## Mg5Pd4Ni (space group P4/mmm), (101) surface, 11.8 Å film
HISS results
remark: doubtful: it includes the strain energy of another functional's geometry
surface energy σ: 1.48 J/m2

## Ti2AgCu3 (space group P3m1), (11-20) surface, 5.4 Å film
DFT (PBEsol) results
surface energy σ: 1.63 J/m2

## Pd₄As(001) surface (space group P-42₁c), d_slab = 5.7 Å
DFT (PBEsol) results
surface energy σ: 1.67 J/m2

## GaRh₂Sc₄(0001) surface (space group R-3m), d_slab = 21.8 Å
DFT (r2SCAN) results
surface energy σ: 1.10 J/m2

## Cu₂TlKCl₄(010) surface (space group I222), d_slab = 7.4 Å
DFT (PBEsol) results
remark: doubtful: the cells may differ in a second way, such as a distortion that only some of them made, so their differences needn't come from the stated change
surface energy σ: 0.14 J/m2

## AuLuSi(11-20) surface (space group P-6m2), d_slab = 4.3 Å
DFT (r2SCAN) results
surface energy σ: 1.52 J/m2

## La2CuSn6 (space group Amm2), (010) surface, 8.9 Å film
SevenNet-l3i5 (machine-learned potential) results
surface energy σ: 0.56 J/m2

## LiSrBi (space group P4/nmm), (100) surface, 4.8 Å film
DFT (r2SCAN) results
surface energy σ: 0.65 J/m2

## NbTi₂CN₂(100) surface (space group I4mm), d_slab = 9.1 Å
DFT (r2SCAN) results
surface energy σ: 3.04 J/m2

## CrCa₃N₃(001) surface (space group Cmcm), d_slab = 12.5 Å
r²SCAN+rVV10 results
remark: doubtful: it includes the strain energy of another functional's geometry
surface energy σ: 0.99 J/m2

## Zn₂LaSrSi₂(11-20) surface (space group P-3m1), d_slab = 8.4 Å
DFT (r2SCAN) results
surface energy σ: 1.22 J/m2

## ZnHgSeTe(11-20) surface (space group P3m1), d_slab = 10.7 Å
MS1 results
remark: doubtful: it includes the strain energy of another functional's geometry
surface energy σ: 0.09 J/m2

## PdRh₂(100) surface (space group I4/mmm), d_slab = 8.1 Å
PET-MAD-S 1.6 (machine-learned potential) results
surface energy σ: 2.33 J/m2

## CuAgScY(110) surface (space group P4mm), d_slab = 9.5 Å
r²SCAN+SOC results
remark: doubtful: it includes the strain energy of another functional's geometry
surface energy σ: 1.15 J/m2

## Au₆RhZr₂(100) surface (space group C2/m), d_slab = 12.0 Å
r²SCAN+rVV10 results
remark: doubtful: it includes the strain energy of another functional's geometry
surface energy σ: 1.61 J/m2

## Y2CoZn (space group Fm-3m), (110) surface, 4.8 Å film
hybrid DFT (HSE06) results
remark: doubtful: it includes the strain energy of another functional's geometry
surface energy σ: 1.02 J/m2